Computed values

rhombohedral LaB2C (R-3m, rhombohedral) was studied in r2SCAN, where its bulk modulus equals 142 GPa. La2Zn2Cu (C2/m) was studied in HSE06, where its E_form equals -0.29 eV atom⁻¹. Within rSCAN, tetragonal VFeGa (I4mm, tetragonal) (remark: doubtful: it includes the strain energy of another functional's geometry) is found to have an E_form of -0.06 eV atom⁻¹. Within PBE0, orthorhombic CoPS (Pca2_1, orthorhombic) is found to have a computed band gap of 2.77 eV. In the lab, CoPS (pyrite-type derivative, tetragonal) shows a band gap of 0.4 eV (298 K). orthorhombic Nb2WVS8 (Cmmm, orthorhombic) was studied in HSE06, where its computed band gap equals 0.00 eV. Within PET-OMat-S (machine-learned potential), trigonal ordered Ta0.5Nb0.5Co2 (P-3m1, trigonal) is found to have a volume per atom of 12.7 A^3/atom. hexagonal BaRh2Sn (P6_3/mmc, hexagonal) was studied in LDA+SOC, where its mean density of states in a window of roughly ±0.2 eV centred on EF equals 0.658 states/eV per atom and its energy relative to the R-3m phase equals 4.87 meV per atom. rhombohedral Ni4In2Sn (R-3m, rhombohedral) was studied in PBEsol, where its density ρ equals 9.050 g cm⁻³, its mean nearest-neighbour (NN) spacing equals 2.557 angstrom, its a equals 3.027 angstrom, its cell length c equals 40.44 angstrom and its average of the 6 shortest interatomic distances from the Ni site equals 2.577 angstrom. Within HSE06, rock-salt InAs (Fm-3m) (on the lattice of InP) is found to have a single-crystal elastic constant C44 of 23.49 GPa, a Poisson's ratio (Hill) of 0.342, a polycrystalline P-wave velocity of 4.745 km s⁻¹, a transverse elastic wave velocity in the polycrystal of 2.328 km s⁻¹ and a Debye temperature ΘD from the average sound velocity of 284.1 K. In the lab, unstrained InAs (F-43m) shows a Poisson's ratio of 0.3, a longitudinal speed of sound of 4.28 km/s and a transverse speed of sound of 2.35 km/s. In the lab, unstrained InAs (sphalerite, F-43m) shows a Debye temperature of 249 K (0 K). triclinic C8H26Al2N4 (P-1, triclinic) (at 4.5 GPa) was studied in r2SCAN+D3(BJ), where its mh* (harmonic average over directions) equals 2.974 m_e. Within PET-OMat-S (machine-learned potential), trigonal Ga3PAsSb (P3m1, trigonal) is found to have a volume per atom of 24.8 A^3/atom. Within PBEsol, tetragonal AgCd2AlTe4 (I-42m, tetragonal) is found to have a me* of 0.08 m_e. monoclinic Sc2Ga2SnO8 (C2/m, monoclinic) was studied in MACE-MPA-0 (machine-learned potential), where its volume per atom equals 12.1 A^3/atom. Within r2SCAN, rhombohedral RaPbCl6 (R-3, rhombohedral) is found to have a computed band gap of 1.69 eV. Within HSE06+BSE, monoclinic LiHSe (Cc, monoclinic) is found to have a median of the energy distribution of optical transitions of 6.292 eV. Within HSE06+D3, triclinic C4H6Cl10Ge4 (P-1, triclinic) is found to have a computed band gap of 5.35 eV.